h-gallium telluride; r2SCAN+rVV10 shifted to the HSE06 gap; computed absorption onset relative to the band gap: 1.08 eV; direct absorption onset at α = 10 μm⁻¹: 2.93 eV; absorption coefficient at 589 nm from direct transitions: 1.1 per μm; maximum theoretical PV efficiency for a 0.5-micrometer-thick absorber (direct absorption only): 10.3 %
C5H12N8O8 (space group I-4, no. 82); r2SCAN+rVV10; hole effective mass in the ab plane: 4.4 m_e
Y5Ir4Cu (space group P4/mmm, no. 123); r2SCAN; imaginary dielectric function ε2 (interband only) at 0.5 eV: 84; imaginary dielectric function ε2 (interband only) at 0.75 eV: 63; imaginary dielectric function ε2 (interband only) at 1 eV: 51; imaginary dielectric function ε2 (interband only) at 1.25 eV: 33; imaginary dielectric function ε2 (interband only) at 1.5 eV: 20; imaginary dielectric function ε2 (interband only) at 2 eV: 8.8
Mg3Cu7Si4 (space group C2/m, no. 12); r2SCAN; worst-axis ρ0λ: 20.1 ×10⁻¹⁶ Ω m²